We ran r2SCAN+rVV10 on r2SCAN geometries on an added Ru atom in a-SiCN:H (H content 39 at.%) (Fermi level in the centre of the gap) (remark: not checked against measurements; the glass is a bond-switching model) and found that its equilibrium charge state is 0.00 e. We ran r2SCAN ΔSCF on r2SCAN+rVV10 geometries on a Mo atom (in Cl4Mo; bonded to 4 Cl, and to 3 O of the surface) of the adsorbed product of the step MoCl5 → MoCl4* + Cl* on clean α-Al2O3(0001) surface (adsorbed at an areal density of 0.73/nm²) (remark: its lab check passed, but had no case like this; its calibration, in a metal, may not carry over; the product may have lower forms; less sure, as electrons probably drifted into a level that the hole pulls down; about the mean of a spin-split line; functionals disagree widely; less sure for a transition metal in a compound) and found that its Mo 3d5/2 binding energy (referenced to the vacuum level of the adsorbate-free surface, calibrated to one measured line) is 236.90 eV. We ran PBE0-D3(BJ)//ωB97X-D3(BJ) on the gas-phase dissociation CrO2(NH2)2 → CrO2(NH2) + NH2 (remark: not checked against measurements; the double hybrid and the other functionals disagree; a structure keeps a stray imaginary mode) and found that its BDE at 0 K is 2.57 eV. We ran harmonic transition-state theory on RPBE//rev-vdW-DF2 on the surface reaction TiBr4* + AlCl2* → AlBrCl2* + TiBr3* on the Al-terminated γ-TiAl(110) surface and found that its log10 of the forward rate constant in s⁻¹ at 200 °C, per site at unit coverages is 6.8, its log10 of the forward rate constant in s⁻¹ at 300 °C, per site at unit coverages is 7.8 and its log10 of the forward rate constant in s⁻¹ at 400 °C, per site at unit coverages is 8.4. When an S atom (bonded to H and C, and to Si of the surface) of intact adsorbed PhSH on dried amorphous SiO2, with strained, exposed Si and 1.4 free OH per nm² (coverage 0.69 per nm²) is calculated with HSE06 ΔSCF on r2SCAN+rVV10 geometries (remark: not checked against measurements; one small patch, and a learned potential made the glass; the surface is metastable, as it has a lower form), the core-level S 2p3/2 binding-energy shift (relative to S bonded to H and C in gaseous PhSH) is 1.54 eV. We ran HSE06 on r2SCAN geometries on a Zn atom (neighbours O at 1.96, 2.01 and 2.06 Å; nearest metal Zn at 2.63 Å; 1.77 Å from the defect) with the most spin in its sphere at an O vacancy (charge +1; the missing O was bonded to 3 Zn; nearest metals Zn at 1.7 Å, Zn at 1.8 Å, Zn at 2.1 Å, Zn at 2.9 Å and Zn at 3.2 Å) in a-InZnO (In:Zn = 1:2) (remark: not checked against measurements; a learned potential made the glass; it may ionize in a larger cell; the isotropic part lacks core polarization; this form is never the stable one in HSE06) and found that its A_iso(⁶⁷Zn) is 310 MHz, its ⁶⁷Zn hyperfine coupling Axx (smallest-magnitude principal value) is 299 MHz, its principal value of A(⁶⁷Zn) with the second-largest magnitude is 302 MHz and its principal value of A(⁶⁷Zn) with the largest magnitude is 330 MHz. When non-polar orthorhombic (Pbcn) HfO2 with Si on 6.25% of the cation sites and uncompensated vacancies on 1.56% of the O sites (stress-free, one quasi-random Hf30Si2O63 cell) is calculated with DFT-PBEsol (remark: not checked against measurements), the smallest of the three pseudocubic lattice parameters is 4.916 Å, the intermediate edge length of the pseudocubic cell is 5.102 Å and the long-axis lattice parameter of the pseudocubic cell is 5.547 Å. When the gas-phase reaction TeH(CF3) → Te + CHF3 is calculated with PBE0-D3(BJ) (remark: not checked against measurements; spin-orbit coupling is treated only roughly), the reaction enthalpy ΔHr at T = 298 K is 51.0 kJ mol⁻¹ and the entropy change of the reaction at 298 K and 1 bar is 109 J/(mol K).